First-principles data

Calculations on Cu3Au-type Zr3In with r2SCAN yield a superconducting Tc (mu* = 0.10) of 0.95 K and a superconducting Tc (mu* = 0.16) of 0.17 K. With PBEsol+SOC, we obtain for Ir3Cu (R-3m, no. 166) a superconducting Tc (mu* = 0.10) of 0.15 K and a superconducting Tc (mu* = 0.16) of 0.00 K. With r2SCAN, we obtain for B2 YAg a superconducting Tc (mu* = 0.10) of 0.16 K and a superconducting Tc (mu* = 0.16) of 0.00 K. Calculations on LaNiGa3 (I4mm, no. 107) with r2SCAN yield a superconducting Tc (mu* = 0.10) of 1.3 K and a superconducting Tc (mu* = 0.16) of 0.33 K. Calculations on Sc5Bi4Se (I4/mmm) with r2SCAN yield a superconducting Tc (mu* = 0.10) of 0.27 K and a superconducting Tc (mu* = 0.16) of 0.00 K. With r2SCAN, we obtain for Ti4C3O (Cmmm, no. 65) a superconducting Tc (mu* = 0.10) of 1.2 K and a superconducting Tc (mu* = 0.16) of 0.12 K. Calculations on Sr2Mg3Zn2 (C2/m) with r2SCAN yield a superconducting Tc (mu* = 0.10) of 0.97 K and a superconducting Tc (mu* = 0.16) of 0.22 K. With r2SCAN, we obtain for SrRh6SiAs3 (P-6m2, no. 187) a superconducting Tc (mu* = 0.10) of 0.46 K and a superconducting Tc (mu* = 0.16) of 0.00 K.